First-principles data

Ca4MgTe5 (Immm, no. 71) | DFT-r2SCAN (remark: doubtful) | m_e* 0.37 m₀
CaSnSe2 (R-3m, no. 166) | DFT (LDA) | m_e* 0.19 m₀
ordered CsMgP0.5As0.5 (P4mm, no. 99) | DFT-r2SCAN | m_e* 0.44 m₀
Li2NbAsO6 (R-3, no. 148) | DFT-r2SCAN | m_e* 0.78 m₀
LaYMo2N6 (Amm2, no. 38) | DFT-r2SCAN | m_e* 1.20 m₀
Li3BrICl (Cc, no. 9) | PBEsol+D3(BJ) | m_e* 0.40 m₀
BeZn3S4 (P-43m, no. 215) | DFT-PBEsol | m_e* 0.23 m₀
Ge3STe2 (Cm, no. 8) | r²SCAN+rVV10 | m_e* 0.20 m₀